Computed values

Q: What does DFT (PBEsol) give for ZrO2:Si (Pca2₁, Si on 6.25% of cation sites) ((111)-oriented film at -1% epitaxial strain, biaxial, one Zr30Si2O64 special quasirandom structure, uniform switching through the Pbcm phase, oxygen ions passing through the cation planes) (remark: the same calculation in r2SCAN+rVV10 missed its lab check; real films switch at far lower fields)?
A: The intrinsic coercive field from the path's steepest slope (forward) is 24.6 MV/cm and the intrinsic coercive field from the path's steepest slope (backward) is 15.3 MV/cm.

Task: estimate the PBEsol on r2SCAN geometries result for W in solid solution in trigonal tantalum hemicarbide (Ta2C) (P-3m1, No. 164) (Δμi ≤ 0 and vacancy E_f ≥ 0 as the only bounds on the rich limits, no limits from other compounds) (remark: the same calculation in r2SCAN missed its lab check).
Answer: equilibrium activation energy of diffusion by Ta vacancies, from its most stable site (Ta-rich) 9.48 eV and equilibrium activation energy of diffusion by Ta vacancies, from its most stable site (C-rich) 8.48 eV

Task: estimate the r2SCAN ΔSCF on r2SCAN+rVV10 geometries result for a Ta atom (bonded to 5 I) of gaseous tantalum pentaiodide (TaI5) (isolated molecule) (remark: its lab check passed, but lacked some of these elements; less sure for a transition metal in a compound).
Answer: core-level Ta 4f7/2 binding-energy shift (relative to Ta bonded to 5 Cl in gaseous TaCl5) -1.60 eV, initial-state part of the Ta 4f7/2 shift (relative to Ta bonded to 5 Cl in gaseous TaCl5) -0.70 eV and final-state (screening) part of the Ta 4f7/2 shift (relative to Ta bonded to 5 Cl in gaseous TaCl5) -0.90 eV

Task: estimate the transition-state theory on r2SCAN+rVV10 result for the reaction Hf(NMe2)4 → C8H23HfN4* + H* (by C-H scission; Hf(NMe2)4 = tetrakis(dimethylamido)hafnium) at a full inhibitor layer of 1-hexyne (bound by BuCCH → C6H9* + ½ H2; 5.4 per nm²), less one molecule per cell, on bare W(110) slab (1.48 nm² surface unit cell, gas-phase pressure of 10 Pa) (remark: not checked against measurements; a product has no bond to the surface, and might desorb; assumes that the H is carried off; with estimated vibrations).
Answer: log10 of the net rate per site in s⁻¹, ignoring competing reactions (150 °C) -17.3, log10 of the net rate per site in s⁻¹, ignoring competing reactions (250 °C) -15.3 and log10 of the net rate per site in s⁻¹, ignoring competing reactions (350 °C) -13.9

Task: estimate the rev-vdW-DF2//r2SCAN+rVV10 result for the reaction [C2F3O2]* + Mo(CO)6 → [C2F3O2]Mo(CO)5* + CO at a full inhibitor layer of CF3COOH (bound by CF3COOH + OH* → C2O2F3* + H2O; 3.4 per nm²) on amorphous SiO2 with 4.1 OH per 100 Å² of surface (slab cell with a surface area of 1.45 nm²) (remark: not checked against measurements; one patch of a glass that a learned potential made; the slab has a lower form).
Answer: reaction energy (from the separated reactants to the adsorbed products) 0.63 eV and reaction energy (from the separated reactants to the separated products) 0.73 eV

Q: What does r2SCAN-D4//ωB97X-D3(BJ) give for the gas-phase electron-impact dissociative ionization ReO2 + e⁻ → O⁺ + ReO + 2e⁻ (remark: not checked against measurements; a ground state's spin is unsure; lacks the spin-orbit correction)?
A: The thermochemical threshold energy at 0 K is 20.97 eV.

Q: What does r2SCAN+rVV10 on rescaled rev-vdW-DF2 geometries give for atomic P on the stepped Mo(321) surface (1.8 P atoms/nm², most stable site) (remark: the same calculation in rev-vdW-DF2 missed its lab check on pure metals)?
A: The adsorption energy (P taken from gaseous PH3 minus 3/2 H2, negative if exothermic) is -2.83 eV.

Task: estimate the LAK + Landauer transport result for the asymmetric 8.2° tilt grain boundary about [0001], (1 -2 1 0)/(3 -8 5 0) in hcp Ru (remark: the same calculation in r2SCAN missed its lab check; a lower structure may exist).
Answer: specific resistance 0.283 fΩ m², mean electron reflection probability (incident from the (1 -2 1 0) grain) 29.0 %, mean electron reflection probability (incident from the (3 -8 5 0) grain) 29.7 % and Landauer conductance per area 1.038 ×10¹⁵ S/m²